Q: What does LDA give for the (1 1 0) facet of tetragonal AlIr2SbTa2 (space group #122) (4.3 Å film) (remark: doubtful: it includes the strain energy of another functional's geometry)?
A: The surface energy is 2.30 J/m².

Q: What does PBEsol give for a neutral Al vacancy in Hf2TaAlC3 (space group R3m) (28-atom cell, from the pure elements)?
A: The defect formation energy is 4.03 eV.